First-principles data

crystal, symmetry, theory, result
orthorhombic BZBP, No. 31, DFT (r2SCAN), electron effective mass along the c axis 0.59 m_e; me* along b 0.59 m_e; me* along a 0.61 m_e
rhombohedral WVF6, No. 148, r2SCAN+U shifted to the HSE06 gap, refractive index at 589 nm (E ⊥ c) 0.73; index of refraction along c at a wavelength of 589 nm 0.28
trigonal CdPdLi, No. 156, DFT (r2SCAN), 4d-projected local density of states at the Fermi level per eV per palladium atom 0.13; 4d-projected local density of states at the Fermi level per eV per cadmium atom 0.006
trigonal Mn3Se2S4, No. 156, r2SCAN+rVV10, plasma frequency ωp 1.03 eV; root mean square (RMS) electron velocity on the Fermi surface 2.15 ×10⁵ m/s; figure of merit ρ0λ 108 ×10⁻¹⁶ Ω m²; smallest principal plasma frequency 1.00 eV; largest intraband plasma frequency 1.05 eV; ρλ product along the best axis 108 ×10⁻¹⁶ Ω m²